Calculated properties

Task: estimate the r2SCAN+rVV10 result for hexagonal PbH6C2P2O6 in P63.
Answer: net spin moment 0.00 μB per atom